[PET-MAD-S 1.6+D3(BJ) (machine-learned potential)] trigonal CaBaLi2P2 in P-3m1: frequency of the lowest Γ-point optical mode (negative values denote imaginary frequencies) = 87.40 1/cm